First-principles data

TcIn15Al16Sb31Te (Cm)
functional: r2SCAN+rVV10
net spin moment: 0.1 μ_B/atom

La5Sm3O12 (P3m1)
functional: HSE
remark: 4f moments left out
net spin moment: 0.0 μ_B/atom

Ac3O4 (P-3m1), (01-16) surface
functional: r²SCAN
surface energy: 0.7 J/m²

rutile TiO2 (P42/mnm), (100) surface, on: cation
functional: r2SCAN+U
H₂O adsorption energy at a metal or metalloid cation site: -1.21 eV
NH₃ adsorption energy at a metal or metalloid cation site: -1.33 eV
relative energy of adsorption ΔEad(H₂O) − ΔEad(NH₃) at a surface metal or metalloid ion: 0.12 eV